DFT results

cesium hexachlororhenate (Cs$_{2}$ReCl$_{6}$) in #225 was studied in r2SCAN+rVV10, where its formation energy equals -1.72 eV per atom.